- Hf$_{0.5}$Zr$_{0.5}$O$_{2}$:Al (12.5 cat%) in the monoclinic P21/c phase with compensating V_O on 3.12% of sites, coherent with the (001) plane of the polar phase at 0% biaxial strain, in its own most stable orientation, one SQS supercell (Hf$_{14}$Zr$_{14}$Al$_{4}$O$_{62}$): r2SCAN+rVV10 volume per cation site 33.70 Å³, mean in-plane stress (positive if tensile) 0.5 GPa
- the gas-phase reaction Zr(MeCp)2Me(OMe) + NH3 → Zr(MeCp)Me(NH2)(OMe) + MeCpH: ωB97M-V//PBE0-D3(BJ) (remark: not checked against measurements; the barrier from the reactants' complex may be much higher) activation enthalpy at 298 K (one step, from separated reactants) 143.9 kJ/mol, Gibbs energy of activation at 298 K and 1 bar (one step, from separated reactants) 187 kJ/mol, Gibbs energy of activation at 500 K and 1 bar (one step, from separated reactants) 219 kJ/mol, Gibbs energy of activation at 700 K and 1 bar (one step, from separated reactants) 250 kJ/mol
- the product complex of the gas-phase ligand exchange Cu(acac)2 + AlH3 → CuH(acac) + AlH2(acac), doublet; acac: acetylacetonate: r2SCAN-D4//ωB97X-D3(BJ) (remark: not checked against measurements) enthalpy at 298 K relative to the separated reactants -212.5 kJ/mol
- bare Rh(111) slab, O atom (bonded to S, and to Rh of the surface) of intact adsorbed SOCl2, areal coverage of 1.01 per square nanometer: PBEsol ΔSCF on r2SCAN+rVV10 geometries (remark: at best metastable, as a reacted form is lower) core-level O 1s binding energy (from the Fermi level, calibrated to one measured line) 531.05 eV
- Al$_{3}$Zr$_{4}$ (P6/mmm), native zirconium interstitial: RPBE (remark: the same calculation in r2SCAN missed its lab check on diffusion in compounds; its lowest form is Zr on Al's site plus Al interstitial; a lower path may exist) saddle-point energy relative to the unreconstructed defect (along c) 0.46 eV
- transition-state structure for S diffusing into NiSi(111) (Ni/Si termination), axes b < a < c, 1.3 S atoms/nm², between its most stable site up to 2.15 Å deep and that 2.15 to 4.3 Å deep: rev-vdW-DF2 (remark: the saddle leads to a state with a displaced host atom) vibrational frequency of S in the fixed host (lower of two modes across the path) 201 cm⁻¹, vibrational frequency of S in the fixed host (higher of two modes across the path) 394 cm⁻¹
- a-In–Ga–Zn–O with cation ratio In:Ga:Zn = 1:4:1, O atom (neighbours In at 2.01 Å (which has 5 O), In at 2.05 Å (5 O), In at 2.25 Å (5 O); 2.59 Å from the defect) at an O vacancy (charge +1; the missing O was bonded to 3 In and 1 Ga; nearest metals Ga at 1.9 Å, In at 2.3 Å, In at 2.6 Å, In at 2.6 Å and Ga at 3.2 Å): HSE06 on r2SCAN geometries (remark: not checked against measurements; a learned potential made the glass; this form is never the stable one in HSE06) isotropic ¹⁷O hyperfine coupling -44.4 MHz, principal ¹⁷O hyperfine value (smallest in size) -32.3 MHz, principal ¹⁷O hyperfine value (middle in size) -33.4 MHz, principal ¹⁷O hyperfine value (largest in size) -67.6 MHz
- GeSi$_{3}$ (P$\bar{4}$m2), cobalt incorporated on the silicon sublattice, chemically ordered alloy, 1c position with a first shell of 4 Si at a mean radius of 2.36 Å: DD-RSH-CAM distance from the Co atom to its nearest neighbour, Si (charge +1) 2.46 Å, displacement of the Co atom from the lattice site (charge +1) 0.02 Å, distance from the Co atom to its nearest neighbour, Si (charge 0) 2.42 Å, displacement of the Co atom from the lattice site (charge 0) 0.01 Å, distance from the Co atom to its nearest neighbour, Si (charge -1) 2.40 Å, displacement of the Co atom from the lattice site (charge -1) 0.01 Å
- amorphous HfO$_{2}$ with 6.7 OH/nm², reaction Si(nBu)(OH)3 → Si(nBu)(OH)2* + OH* (Si(nBu)(OH)3 = butyltrihydroxysilane), 1.19 nm² periodic slab model: HSE06-D3(BJ)//r2SCAN+rVV10 (remark: r2SCAN+rVV10 missed its lab check on barriers; one patch of a glass that a learned potential made; other bonds change too) activation barrier (from the adsorbed state) 0.79 eV, transition-state energy (relative to the separated reactants) -1.22 eV
- tetragonal (P42/nmc) HfO2 with Y on 6.25% of the cation sites and compensating vacancies on 1.56% of the O sites, clamped to the polar phase's (001) plane at -1% biaxial strain, in its own lowest orientation, one quasi-random Hf30Y2O63 cell: r2SCAN (remark: not checked against measurements; the tetragonal cell is distorted, and is tetragonal only on average) mean optical permittivity 4.66
- Mo(110) (clean surface), reaction Mo(cht)(CO)3 → Mo(cht)(CO)2* + CO* (Mo(cht)(CO)3 = tricarbonyl(cycloheptatriene)molybdenum) at a full inhibitor layer of (dimethylamino)trimethylsilane (bound by SiMe3(NMe2) → SiC5H14N* + ½ H2; 2.0 per nm²), less one molecule per cell,, 1.54 nm² periodic slab model: optB88-vdW//r2SCAN+rVV10 (remark: not checked against measurements) reaction energy (from the separated reactants to the adsorbed products) -5.18 eV
- elemental silicon-I, carbon at an interstitial site neighboring carbon at an interstitial site, charge -1, spin 1/2, about Cs symmetry, nucleus: Si with 1 C at 1.79 Å and 3 Si at 2.33 to 2.38 Å, 1.79 Å from the atom with the most spin: r2SCAN on HSE06 geometries (remark: the isotropic part lacks core polarization) isotropic ²⁹Si hyperfine coupling a 29.9 MHz, axial ²⁹Si hyperfine coupling b (A∥ = a + 2b) 0.96 MHz
- C (Fd-3m), under a constant hydrostatic tension of 2 GPa, in tension along [100], other stresses relaxed, stress and strain counted from the hydrostatic state: r2SCAN lowest phonon frequency (over a small supercell's wavevectors without the translations, negative if imaginary, at 30% tensile strain) 8.47 THz
- the aqueous cleavage of the Si-Cl bond of Si(OH)3-Cl by HF2⁻, 3 further explicit waters, etchant at 1 mol/L, associative path: ωB97M-V/C-PCM//B3LYP-D4 (remark: this method missed its lab check) Gibbs energy barrier at 25 °C (largest rise from the reactants or any minimum reached first) 24.5 kJ/mol, log10 of the Eyring rate per bond in s⁻¹ (25 °C, 1 mol/L of etchant) 8.5
- reaction Ru(PhEt)* + O* → Ru(cyclo[C(CHCH3)CHCHCHCHCH])* + OH* on Ru(10-11), PhEt: ethylbenzene: rev-vdW-DF2 (remark: this method missed its lab check; the barrier may be too low, as DFT didn't follow the whole path) activation barrier from the separately adsorbed reactants 1.22 eV
- scandium trialuminide (Pm$\bar{3}$m), freestanding (110) thin film (t = 0.72 nm), 5-atomic-layer slab, Al termination on both surfaces, ordered Cl overlayer adsorbed on the upper one at a coverage of 4.2 atoms/nm², 300 K, current ∥ [001]: RPBE on rescaled r2SCAN geometries (remark: not checked against measurements) ballistic conductance per width (Fermi level shifted by -0.2 eV) 5.70 G₀/nm, ballistic conductance per width (Fermi level shifted by -0.1 eV) 6.26 G₀/nm, ballistic conductance per width (Fermi level shifted by +0.1 eV) 5.86 G₀/nm, ballistic conductance per width (Fermi level shifted by +0.2 eV) 5.86 G₀/nm
- 180° polarization domain wall on (10$\bar{1}$0) in wurtzite-structure AlN, zigzag IDB*, +1% biaxial strain in the c-plane: r2SCAN (remark: not checked against measurements) wall energy 233.3 mJ/m², barrier for the whole wall to move one step 482.3 mJ/m², change in polarization across the wall 260.1 μC/cm²
- alpha-quartz silicon(IV) oxide, sodium at an interstitial site neighboring boron incorporated on the silicon sublattice, charge +1, C1 symmetry, local vibrational mode: the highest of 4: r2SCAN share of the mode's kinetic energy (on the defect's B) 0.59, share of the mode's kinetic energy (on an O 1.36 Å from the defect's B) 0.17, share of the mode's kinetic energy (on an O 1.35 Å from the defect's B) 0.15, angle of the motion from the c axis (for the defect's B) 32 degrees
- a-In–Ga–Zn–O with cation ratio In:Ga:Zn = 5:1:3, O atom (bonded to 2 In, 1 Ga and 1 Zn; 3.59 Å from the defect) at an O vacancy holding one H (charge +1; as H on metal; the missing O was bonded to 2 In, 1 Ga and 1 Zn; nearest metals In at 2.0 Å, In at 2.2 Å, Zn at 2.5 Å, Ga at 2.8 Å and Zn at 3.6 Å): r2SCAN (remark: such values missed their lab check; a learned potential made the glass; the structure isn't a minimum in HSE06) quadrupole coupling C_Q of ¹⁷O 2.44 MHz, field-gradient asymmetry η 0.52
- wolfram (Im$\bar{3}$m), strained along the (100) plane normal, no lateral cell relaxation: PBEsol (remark: not checked against measurements; in r2SCAN an instability sets in before the peak) ideal strength in uniaxial strain (first peak of the true stress) 54.7 GPa, engineering tensile strain at the peak stress 30 %
- YPd2Si2 (I4/mmm), r2SCAN structure: PBEsol + Boltzmann transport with a constant relaxation time (remark: the same calculation in r2SCAN missed its lab check on Hall coefficients for a constant mean free path) ordinary weak-field Hall coefficient at 295 K (negative if electron-like) (field along a) 1.16 ×10⁻¹⁰ m³/C, ordinary weak-field Hall coefficient at 295 K (negative if electron-like) (field along c) -1.17 ×10⁻¹⁰ m³/C, ordinary weak-field Hall coefficient at 295 K (negative if electron-like) (averaged over directions) 0.384 ×10⁻¹⁰ m³/C
- an isolated pair of neutral K and Xe atoms, lowest electronic state found, spin-unrestricted: scalar-relativistic r2SCAN net number of unpaired spins (0.6 Å apart) 1, net number of unpaired spins (0.7 Å apart) 1, net number of unpaired spins (0.8 Å apart) 1, net number of unpaired spins (0.9 Å apart) 1, net number of unpaired spins (1 Å apart) 1, net number of unpaired spins (1.1 Å apart) 3
- Gd-doped wurtzite AlN with Gd on 33.3% of cation sites, (0001) growth plane, 0% biaxial strain, disorder represented by a single quasi-random Al$_{32}$Gd$_{16}$N$_{48}$ supercell: PBEsol (remark: not checked against measurements) static permittivity perpendicular to c (at fixed strain) 11.36, static permittivity along c (at fixed strain) 14.49
- thermal ALD of Ir on Ir(111) from Ir(CH2CHCH2)3, then (CH3)3CNH2, doses: 10 Pa for 2 s then 100 Pa for 10 s, with 5 s purges: a mean-field microkinetic model on RPBE//rev-vdW-DF2 (worse than guessing on published processes) (remark: this model missed its lab check; the precursor already loosens a ligand as it lands; the model has no sink for the precursor's carbon, so any that stays limits growth; no growth of Ir, with solid C favoured; that may be false, as this functional puts deposition too far uphill) net Ir growth per cycle (300 °C) 0.00 atoms/nm², net Ir growth per cycle (400 °C) 0.00 atoms/nm²